AlN, N–Sc complex (N_i–Sc_Al), charge 0, spin 1/2, about Cs symmetry, nucleus: Sc with 6 N at 2.03 to 2.78 Å, part of the defect, 2.08 Å from the atom with the most spin by r²SCAN on HSE06 geometries (remark: not checked against measurements; the sign means little, as η is near 1) → ⁴⁵Sc quadrupolar coupling constant CQ -24.7 MHz
4H-SiC in P63mc, Sc on Si's site next to interstitial O, 4H polytype, charge +1, spin 1, on the quasi-cubic site of Si, about C1 symmetry, nucleus: Sc with 1 O at 2.03 Å and 5 C at 2.08 to 2.63 Å, part of the defect, 2.48 Å from the atom with the most spin by DD-PBE0 on HSE06 geometries (remark: not checked against measurements; the ground state is unsure) → ⁴⁵Sc quadrupolar coupling constant CQ 31.0 MHz